Simulation summary

According to PBEsol, the (001) surface of Ca3InN3 (Cmcm) (12.5 Å film) has an electron affinity (EA) of 3.25 eV.

According to LDA, an isolated sheet of Hf4ZrSe8Te2 has an electron affinity (EA) of 5.24 eV.

According to HSE06, a (11-20) slab of RbK3Na2As2 (P3m1) (8.0 Å film) has an electron affinity (EA) of 2.30 eV.

According to HISS, a (100)-oriented film of InP (about 14 Å thick) has an electron affinity (EA) of 3.80 eV.

According to BLYP+D3, the (11-20) surface of HgZn2Se2Te (P3m1) (8.4 Å film) has an electron affinity (EA) of 3.82 eV.

According to r²SCAN, a (100) slab of BaMg2O3 (Immm) (8.9 Å film) has an electron affinity (EA) of 1.46 eV.

According to PBEsol, a (100) slab of BeCd3Te4 (I-42m) (9.4 Å film) has an electron affinity (EA) of 4.71 eV.

At the rVV10 level, an isolated sheet of ZrTeS4 (C2/m) (5 layers) shows an electron affinity (EA) of 5.15 eV.